Computed values

We ran r2SCAN on PtAu2Zn6 in No. 69 and found that its minimum Zn–Zn interatomic distance is 2.65 Å, its shortest Au–Zn bond length is 2.67 Å and its shortest Pt–Zn bond length is 2.69 Å. When Na3Ti2VSe6 in C2/m is calculated with r2SCAN, the effective electron mass in the a direction is 0.93 m_e and the electron effective mass along b is 1.7 m_e. When Rh2Ir3Cu in No. 15 is calculated with r2SCAN, the Drude plasma energy ħΩ_p is 3.97 eV, the rms electron group velocity at EF is 2.70 ×10⁵ m/s, the interconnect figure of merit ρλ is 9.55 ×10⁻¹⁶ Ω m², the min. plasma freq. is 3.28 eV, the ωp,max is 4.56 eV and the ρ × λ (best axis) is 7.95 ×10⁻¹⁶ Ω m². When RhCu2Au in No. 123 is calculated with r2SCAN, the volume is 13.7 Å³ per atom.